DFT results

[DFT-r2SCAN] barium tin titanium oxide BaSnTi2O6 (Cm): average nearest-neighbor distance at the 12-coordinate Sn site = 2.840 angstrom
[DFT-r2SCAN] Sc5Sn4 intermetallic (C2/m): average nearest-neighbor distance at the 12-coordinate Sn site = 3.217 angstrom